{"formula": "zinc antimony nitride", "sg": "Cmc2₁", "case": "lattice fixed to that of Zn₂PN₃", "xc": "DFT-r2SCAN", "remark": "doubtful", "mean electronic relative permittivity": 6.398, "long-wavelength refractive index (mean over directions)": 2.529}
{"formula": "brownmillerite Sr₂In₂O₅", "sg": "Ima2", "case": "under uniaxial strain of -0.8% in the [100] direction", "xc": "DFT-PBEsol", "remark": "doubtful", "mean electronic relative permittivity": 4.317, "long-wavelength refractive index (mean over directions)": 2.078}
{"formula": "Y2S3", "sg": "C2/m", "xc": "r2SCAN+D3(BJ)", "mean electronic relative permittivity": 5.415, "long-wavelength refractive index (mean over directions)": 2.327, "observed": "Y2S3 (P21/m): refractive index 2.61 (at 589 nm)"}
{"formula": "tricalcium tungstate", "sg": "C2/m", "case": "under uniaxial strain of +1.5% in the [100] direction", "xc": "DFT-PBEsol", "mean electronic relative permittivity": 4.404, "long-wavelength refractive index (mean over directions)": 2.099}
{"formula": "CsAuTe", "sg": "Cmcm", "xc": "PBEsol+D3(BJ)", "mean electronic relative permittivity": 5.712, "long-wavelength refractive index (mean over directions)": 2.390}
{"formula": "CsAgZnTe₂", "sg": "I4̄m2", "xc": "BLYP", "remark": "doubtful", "mean electronic relative permittivity": 7.444, "long-wavelength refractive index (mean over directions)": 2.728}
{"formula": "strontium indate", "sg": "C2", "xc": "r2SCAN+D3(BJ)", "mean electronic relative permittivity": 4.034, "long-wavelength refractive index (mean over directions)": 2.009}
{"formula": "3C-aluminum nitride", "xc": "DFT-PBEsol", "mean electronic relative permittivity": 4.652, "long-wavelength refractive index (mean over directions)": 2.157, "birefringence (extraordinary less ordinary index)": 0.000, "observed": "electronic permittivity 4.2 (zinc blende); AlN (P63mc): refractive index 2.1 (infrared)"}